Calculated properties

Formula, System, Theory, Remark, Result
4H-CSi, "As-S pair (As_Si–S_C), 4H phase, +1 charge state, C_3v configuration", r2SCAN, -, average distance between the defect S atom and 3 neighboring Si atoms 2.140 angstrom; net spin magnetic moment 0 μ_B
aqueous cleavage of the Si-O bond of Si(OH)F2-OH by F⁻ with NH4⁺, "3 more waters included explicitly, 1 mol dm⁻³ etchant with its components already associated, proceeds associatively", PBE0-D3(BJ)/SMD//B3LYP-D4, this method missed its lab check; the change with temperature is unreliable, log10 of the Eyring rate constant per bond (s⁻¹) at 80 °C and 1 M preassociated etchant 5.4